## Hf2Ir3Si (space group R-3m)
r²SCAN results
volume: 15.9 Å³ per atom

## Al$_7$Pd$_4$La$_3$ (space group C2/m)
r²SCAN results
volume: 19.8 Å³ per atom